Calculated properties

According to r²SCAN+rVV10, PbGa2UCl8 (space group P2/m) has an effective mass of electrons in the [101] direction of 10 m_0 and an effective electron mass at 7° to the [10−1] direction of 36 m_0.

According to r²SCAN, tetragonal Sr2Cu2ZnO2S2 (space group I4/mmm) has an ab-plane effective electron mass of 0.25 m_0 and an electron effective mass along [001] of 0.23 m_0.

According to r²SCAN, CeRhSi (space group Pnma) has an effective mass of electrons along the crystallographic a axis of 1.7 m_0, an electron effective mass along the b axis of 2.2 m_0 and an electron effective mass along [001] of 3.2 m_0.

At the r²SCAN+rVV10 level, rhombohedral NaAg2AcCl6 (space group R3) shows an ab-plane effective electron mass of 0.43 m_0 and an electron effective mass along [001] of 0.41 m_0.

According to r²SCAN+rVV10, monoclinic ordered LiAlTe1.5Se0.5 (space group C2) has an effective electron mass at 2° to the a* axis of 0.44 m_0 and an effective electron mass m*e (⊥ to that direction) of 0.36 m_0.

According to r²SCAN+U, monoclinic RbUCl5 (space group C2/c) has an effective mass of electrons along the crystallographic a axis of 49 m_0.

At the r²SCAN level, monoclinic Li3La2NpS6 (space group C2/m) shows an effective electron mass at 5° to the a* axis of 0.60 m_0 and an effective electron mass m*e (⊥ to that direction) of 0.58 m_0.

At the r²SCAN+rVV10 level, monoclinic Ba2CeBe2As4 (space group C2/m) shows an electron effective mass along the b axis of 9.3 m_0.

At the r²SCAN+rVV10 level, rhombohedral CsHgAl2Cl8 (space group R-3) shows an ab-plane effective electron mass of 3.2 m_0 and an electron effective mass along [001] of 4.5 m_0.

According to r²SCAN, monoclinic Ag2HfAs2O6 (space group C2/m) has an effective electron mass at 17° to the a* axis of 0.40 m_0, an electron effective mass along the b axis of 0.58 m_0 and an effective mass mn* for electrons 17° away from the c axis of 0.83 m_0.

According to r²SCAN+U, triclinic Zn3Mn2Ta6O20 (space group P1) has a me* (⊥ ab) of 0.60 m_0, an effective electron mass at 20° to the [1−10] direction of 0.93 m_0 and an effective electron mass at 19° to the [110] direction of 2.1 m_0.

At the r²SCAN level, tetragonal Zr3Ni4Bi2Sb2 (space group I-42m) shows an ab-plane effective electron mass of 1.4 m_0 and an electron effective mass along [001] of 0.47 m_0.

According to r²SCAN+rVV10, triclinic KNpH2F8 (space group P-1) has an effective mass of electrons (9° from the normal to the a–c plane) of 47 m_0.

At the r²SCAN+U level, titanite-type NaFe(AsO4)F shows an electron effective mass along the b axis of 9.6 m_0 and an effective mass of electrons in the [101] direction of 13 m_0.

According to r²SCAN, hexagonal Sm3MnGaS7 (space group P63) has an ab-plane effective electron mass of 4.6 m_0 and an electron effective mass along [001] of 1.3 m_0.

According to r²SCAN+rVV10, triclinic C8H24InPSi2 (space group P-1) has an effective electron mass at 17° to the [011] direction of 0.52 m_0, an effective electron mass at 25° to the [1−11] direction of 0.59 m_0 and an effective electron mass at 17° to the [10−1] direction of 0.65 m_0.